Computed values

| Compound | Case | Method | Remark | Barrier for the forward reaction [eV] | E$_{TS}$ − E$_{FS}$ [eV] | Energy of reaction (final minus initial state) [eV] |
|---|---|---|---|---|---|---|
| an O vacancy near the interface of SiO2 on the polar faces of 4H-SiC | 0.4 Å into the amorphous SiO2 from interface 2, the C face, (000-1), of 4H-SiC against SiO2, total charge 0, reaction: Si-C + H2O → Si-OH + H-C | HISS | one path at one site in one model; not checked against measurements | 0.19 | 3.18 | -2.99 |